DFT results

[r2SCAN+rVV10] Ta cluster of 4 atoms on β-Si3N4(10-10) carrying 4.5 NH2/nm² and 4.5 NH/nm², no chemical reaction with the support (remark: this method missed its lab check; may include a change of the surface itself; rests on an intact structure that is metastable against reacting with the surface; the flat form isn't level): energy difference between heaped or upright and flat-lying structures (former minus latter) = -1.23 eV